vacancy on an N site in a stack of amorphous HfO2 with TiN(001) electrodes on both sides, electrode site coordinated to 6 Ti, 4.2 Å in from interface 1, density per area 8.6×10¹³ cm⁻² / r2SCAN (remark: one site in one model; not checked against measurements) / E_form (EF = electrode Fermi level, μ referenced to molecular N2): 2.94 eV
aluminum on nitrogen's site in a stack of monoclinic ZrO2(010) sandwiched between TiN(001) electrodes, 2.4 Å from the electrode's outermost atomic layer at interface 1, bonded to 5 Ti, 9.2×10¹³ cm⁻² / r2SCAN (remark: one site in one model; the defect moves or rebonds away from this site; includes another atom's leaving its site; includes a wider rearrangement of the stack; not checked against measurements) / formation energy at the electrode's Fermi level (against fcc Al and N2 molecules): 2.89 eV
interstitial O in a stack of amorphous HfO2 between W(110) electrodes with 6.2 more O per nm², electrode side of interface 1, 3.4 Å from the interface, 8.8×10¹³ /cm² / LAK (remark: one site in one model; includes a wider rearrangement of the stack; not checked against measurements) / E_form (EF = electrode Fermi level, μ referenced to molecular O2): 0.49 eV
Cl_O substitutional defect in an Ru(0001)/amorphous HfO2/Ru(0001) metal-insulator-metal stack, interface 1, 1.9 Å from the electrode's outermost plane, site bonded to 3 Hf and 1 Ru, 10.5×10¹³ /cm² / HSE06 (remark: one site in one model; includes another atom's leaving its site; includes a wider rearrangement of the stack; run without spin; not checked against measurements) / formation energy at the metal gate Fermi level, chemical potentials from Cl2 and O2 molecules: 2.52 eV
an O vacancy in a stack of monoclinic HfO2(010) between Mo(110) electrodes with 5.6 more O per nm², 4.5 Å from the electrode's outer plane at interface 1, in the monoclinic HfO2, at a site bonded to 3 Hf, 9.4×10¹³ per cm² / HSE06 (remark: one site in one model; not checked against measurements) / E_form (EF = electrode Fermi level, μ referenced to molecular O2): 6.38 eV / ΔE(O at this site → O interstitial inside the metal electrode), negative if downhill: 5.87 eV / reaction energy for moving this site's oxygen atom to the nearer interface (negative = exothermic): 2.70 eV
vacancy on an O site in a stack of amorphous Al2O3 with TaN(001) electrodes on both sides, interface 1, 1.9 Å from the electrode's outermost plane, site bonded to 2 Al and 1 Ta, 8.0×10¹³ /cm² / r2SCAN (remark: one site in one model; includes a wider rearrangement of the stack; not checked against measurements) / E_form (EF = electrode Fermi level, μ referenced to molecular O2): 5.78 eV / reaction energy for moving this site's oxygen atom to the nearer interface (negative = exothermic): 0.44 eV
vacancy on an O site in a stack of amorphous Al2O3 with TiN(001) electrodes on both sides, in amorphous Al2O3, 6.8 Å from the outermost electrode layer at interface 2, site with 3 Al nearest neighbours, areal density 8.6×10¹³ cm⁻² / r2SCAN (remark: one site in one model; not checked against measurements) / E_form (EF = electrode Fermi level, μ referenced to molecular O2): 6.34 eV / scavenging energy to move this site's O into the electrode (negative if favourable), on an inner site of the electrode's N, which is pushed towards the interface or into it: 7.03 eV / ΔE_scav for O from this site into a N vacancy already present in the electrode (< 0 favourable): 1.73 eV / reaction energy for moving this site's oxygen atom to the nearer interface (negative = exothermic): 1.93 eV
one Al atom replacing Zr in the W(001)/o-Hf0.5Zr0.5O2/W(001) structure, defect density 7.5×10¹³ cm⁻², site with O coordination number 7 in orthorhombic-phase Hf0.5Zr0.5O2, 8.0 Å from the outer plane of the electrode at interface 2 / r2SCAN (remark: one site in one model; not checked against measurements) / E_form at the electrode's EF, chemical potentials from fcc Al and hcp Zr: 1.81 eV